Calculated properties

With DFT-HSE06, we obtain for Lu on Hf's site next to Ta on Hf's site in monoclinic HfO2 (P21/c) (in its lowest form at each charge) (remark: not checked against measurements) a relaxation volume (charge 0) of 1.4 Å³, a slope of the formation energy with tensile biaxial strain in the (001) plane (charge 0) of -20 meV/% and a slope of the formation energy with tensile strain under uniaxial stress along [100] (charge 0) of -9 meV/%.
Calculations on Ti incorporated on the Al sublattice in cubic aluminum antimonide (AlSb) (F-43m, cubic) (defect charge -1, spin moment 2 μ_B, concentration 1·10²⁰ cm⁻³, neglecting scattering by free electrons and holes) with PBEsol (partly with r²SCAN force constants) + T-matrix and Boltzmann transport (remark: the same calculation in r2SCAN missed its lab check on dopants that give free carriers; the defect's scattering is probably a little low; leaves out scattering by the defect's spin or reorientation) yield a lattice thermal conductivity at 300 K (free paths limited by boundaries to 20 nm) of 3.77 W/(m K), a lattice thermal conductivity at 300 K (free paths limited by boundaries to 100 nm) of 7.47 W/(m K) and a lattice thermal conductivity at 300 K (free paths limited by boundaries to 1000 nm) of 13.7 W/(m K).
With DFT-HSE06, we obtain for an O vacancy with added S near the interface of amorphous HfO2 on amorphous Al2O3 (0.1 Å into the amorphous Al2O3 from interface 1) (remark: one site in one model) a net spin moment (charge state 0) of 0.00 μB, a length of the S atom's shortest bond, to Al (charge state 0) of 2.163 Å and an intrinsic atomic orbital (IAO) charge of the S atom (charge state 0) of -0.46 e.
Calculations on the aqueous conversion of [Mn(NO3)2(H2O)4] (pentagonal bipyramidal, sextet, ligand bound by 3 O) to [Mn(NO3)2(H2O)2] (octahedral, sextet, ligand bound by 4 O) (balanced by liquid water; ligand, in any protonation state: nitrate) with PBE0-D3(BJ)/SMD//B3LYP-D4 with no outer waters (remark: not checked against measurements) yield a standard Gibbs energy change at 25 °C of 4.2 kJ/mol.
With DFT-r2SCAN, we obtain for H-decorated N_Si near the (001) Si–Si3N4 interface (located in Si, interface 1 at a distance of 4.3 Å) (remark: one site in one model; not checked against measurements) a binding energy (positive if bound) relative to a free H atom (charge +1 before and after) of 1.99 eV.
Calculations on polar orthorhombic (Pca21) HfO2 with Mg on 6.25% of the cation sites and Mo on 6.25% of the cation sites (stress-free, one quasi-random Hf28Mg2Mo2O64 cell, uniform polarization reversal through the tetragonal structure) with HSE06 on r²SCAN+rVV10 geometries (remark: not checked against measurements; the tetragonal structure is distorted) yield a switching barrier of 39.4 meV per formula unit.
With rev-vdW-DF2, we obtain for atomic B on the Ni-terminated δ-Ni2Si(100) surface (cell axes with b < a < c, 1.9 B/nm², most stable site) a largest displacement of a host atom of 0.48 Å and a strain energy of the host lattice of 0.51 eV.
With r²SCAN+rVV10, we obtain for the band of the N-H stretch of hydrogen-bonded NH bonded to two Si (one mode per cell) at the reacting site after the step N-H* + HfBr4 → N-HfBr3* + HBr on β-Si3N4(0001) with 6.0 NH2 and 6.0 NH per nm² (1.5 nm² cell) (remark: the product may have lower forms) a mean length of the stretching bonds of 1.034 Å, a Cartesian force constant between the bond's two atoms (along the bond) of 32.2 eV/Å² and a hydrogen-bond length from H to N of 1.85 Å.
Calculations on the reaction Hf(N(CH3)2)3(Cp)* + H* → Hf(N(CH3)2)3* + CpH* on Si-terminated HfSi(210) (axes b < c < a) with harmonic transition-state theory on optB88-vdW//rev-vdW-DF2 (remark: the same calculation in rev-vdW-DF2 missed its lab check on barriers; the path may rise further; only an estimate, as no saddle converged) yield a log10 of the forward rate constant in s⁻¹ (200 °C, per site at unit coverages) of 6.3, a log10 of the forward rate constant in s⁻¹ (300 °C, per site at unit coverages) of 7.4, a log10 of the forward rate constant in s⁻¹ (400 °C, per site at unit coverages) of 8.1 and a log10 of the backward rate constant in s⁻¹ (300 °C, per site at unit coverages) of 1.4.
With DFT-r2SCAN, we obtain for Sn interstitial in a-W36Si14N50 (initially placed in the largest voids and relaxed, averaged over sites) (remark: this method missed its lab check; a learned potential made the glass; other atoms move most in some hops; some hops don't start from their lowest state; single hops understate the barrier to diffusion) a barrier of the easiest single hop of 2.36 eV.
Calculations on the transition state of the gas-phase reaction Al(CH3)3 + Si(OH)3(Si(OH)3) → Al(Si(OH)3)(CH3)2 + Si(OH)3(CH3) (singlet path, step 2 of 2; second reactant: a molecular model of an oxygen vacancy, which is an Si-Si bond; surface modeled: silica) with ωB97X-D3(BJ) (remark: another of the model's groups binds in the highest saddle, which may lie too low) yield a magnitude of the imaginary frequency of 93 cm-1, a Al-O distance (shorter additional bond between the two reactants) of 1.97 Å, a Al-O Mayer bond order (shorter additional bond between the two reactants) of 0.46, a Al-O distance (longer additional bond between the two reactants) of 2.12 Å, a Al-O Mayer bond order (longer additional bond between the two reactants) of 0.37 and a total Hirshfeld charge on the first reactant's atoms of -0.08 e.
With PBEsol on HSE06 geometries, we obtain for interstitial F paired with As incorporated on the N sublattice in wurtzite GaN (P63mc, hexagonal) (charge 0, spin 1/2, about Cs symmetry, nucleus: As with 1 F at 2.15 Å and 4 Ga at 2.30 to 2.40 Å, part of the defect and with the most spin) (remark: this charge is never the stable one; the isotropic part lacks core polarization; in a test radical the isotropic part was over 25% off the all-electron value) an isotropic ⁷⁵As hyperfine coupling a of 92.3 MHz and an axial ⁷⁵As hyperfine coupling b (A∥ = a + 2b) of 148 MHz.